DFT results

With DFT-r2SCAN, we obtain for the point defect Ca$_{Ga}$ in Ga$_{2}$S$_{2}$Te (I4$_{1}$md, #109) (Ca doping level: 4.17%) a net spin moment of the cell of 1 μB and a largest spin moment on one atom of 0.296 μB.
Calculations on Zn substituting for Mg in Rb2MgMnF6 (P4/mmm) (1 in 4) with DFT-PBEsol (remark: not the ground state) yield a net spin moment of the cell of 20 μB and a largest spin moment on one atom of 4.320 μB.
With HSE12, we obtain for a neutral Si vacancy (site 3 of 5) in SnSi3 (P-4m2) (24-atom cell) (remark: doubtful) a net spin moment of the cell of 0.000 μB.
Calculations on the point defect Sn$_{B}$ in KBO$_{2}$ (R$\bar{3}$c, #167) (1 of 12 replaced) with DFT-PBEsol yield a net spin moment of the cell of 1 μB and a largest spin moment on one atom of 0.218 μB.
With DFT-HSE06, we obtain for the point defect V$_{Se}^{0}$ in YSeF (P4/nmm, #129) (supercell size: 24 atoms) (remark: doubtful) a net spin moment of the cell of 0.250 μB and a largest spin moment on one atom of 0.021 μB.
With DFT-r2SCAN, we obtain for a neutral Cd vacancy in defect chalcopyrite CdAl2S4 (I-4) (35-atom cell) a net spin moment of the cell of 2 μB and a largest spin moment on one atom of 0.258 μB.
Calculations on the point defect Na$_{i}^{0}$ in LaNa$_{3}$Cl$_{6}$ (R$\bar{3}$, #148) (supercell size: 30 atoms) with r2SCAN+D3(BJ)-ATM yield a net spin moment of the cell of 1 μB and a largest spin moment on one atom of 0.286 μB.
With DFT-HSE06, we obtain for BaRh4SO7 (Cm) (close pair) a net spin moment of the cell of 0.000 μB and a largest spin moment on one atom of 0.636 μB.